Calculated properties

vdW-DF3-opt1 predicts that Ag3P11 in Cm (3 GPa) has a directionally averaged hole effective mass (harmonic mean) of 0.341 mₑ. r2SCAN gives Cd2SnSe3S in Cm (Cm order with 50% unlike pairs) a directionally averaged hole effective mass (harmonic mean) of 0.647 mₑ and a configurational energy (P1 ordering taken as zero) of 57.15 meV atom⁻¹. rSCAN gives BiCu2SbS2F4 in Amm2 a directionally averaged hole effective mass (harmonic mean) of 2.679 mₑ. SCAN+rVV10 predicts that MgZn3Se4 in P-4m2 has a directionally averaged hole effective mass (harmonic mean) of 0.343 mₑ. LAK predicts that CdPb2S3 in Immm has a directionally averaged hole effective mass (harmonic mean) of 0.351 mₑ. r2SCAN gives TiMgO3 in Cmcm (in the unit cell of MgSiO3) a directionally averaged hole effective mass (harmonic mean) of 0.749 mₑ, a G_VRH of 142.1 GPa, a polycrystalline Young's modulus (Hill) of 379.2 GPa, a ν_VRH of 0.335 and a speed of sound (longitudinal, polycrystalline) of 10.77 km/s. Experiment gives unstrained TiMgO3 (ilmenite structure, R-3) a longitudinal speed of sound of 8.38 km/s (polycrystal). OFR2 gives MgSr4Te5 in I4/mmm a directionally averaged hole effective mass (harmonic mean) of 0.440 mₑ. PBEsol gives chalcostibite CuSbS2 in Pnma (-2.4% axial strain in the [010] direction) a directionally averaged hole effective mass (harmonic mean) of 0.838 mₑ, a ΔE vs. the undeformed cell of 3.238 meV atom⁻¹ and a tension-positive uniaxial stress of -2.105 GPa. PBEsol predicts that PtSn3S7Te in R3m (+3% axial strain in the [0001] direction) has a directionally averaged hole effective mass (harmonic mean) of 0.814 mₑ, a ΔE vs. the undeformed cell of 5.905 meV atom⁻¹ and a tension-positive uniaxial stress of 2.709 GPa. r2SCAN+D3(BJ) predicts that C20Cl14N4 in P-1 (3 GPa) (remark: doubtful) has a directionally averaged hole effective mass (harmonic mean) of 3.626 mₑ. rVV10 predicts that C3H12GaN in R3m (8 GPa) (remark: doubtful) has a directionally averaged hole effective mass (harmonic mean) of 1.014 mₑ. r2SCAN predicts that Cu2BiSbS2Cl4 in Amm2 (remark: doubtful) has a directionally averaged hole effective mass (harmonic mean) of 1.340 mₑ.